DFT results

| formula | space group | method | remark | ΔEf [eV/atom] | measured |
|---|---|---|---|---|---|
| RhZnYGe2 | I-4m2 | SevenNet-0 (machine-learned potential) | - | -0.64 | - |
| Pb7S5SeTe | Imm2 | SCAN | doubtful: it includes the strain energy of another functional's geometry | -0.57 | - |
| marcasite-type ruthenium dinitride | - | PBEsol | - | 0.17 | - |
| RhTiSi | Pnma | rev-vdW-DF2 | doubtful: it includes the strain energy of another functional's geometry | -0.93 | - |
| alpha-quartz GeO2 | P3121 | SevenNet-0 (machine-learned potential) | - | -1.67 | formation enthalpy -131.7 kcal/mol (quartz type) |
| ZrSeTe | P21/m | r2SCAN | doubtful: it includes the strain energy of another functional's geometry | -1.31 | - |
| Cu7Co | P21/m | HSE06 | doubtful: it includes the strain energy of another functional's geometry | 0.05 | - |
| strontium hexafluorogermanate | R-3m | PBEsol | - | -3.07 | - |
| ZnNi3Ta2 | P63/mmc | r2SCAN | - | -0.21 | - |
| MoRu2Ni2 | I4mm | r2SCAN | - | 0.17 | - |
| Cd2Nb2O7 | C2/m | SevenNet-l3i5 (machine-learned potential) | - | -2.05 | - |
| ZnIr3 | Imm2 | PET-OMat-S (machine-learned potential) | - | -0.09 | - |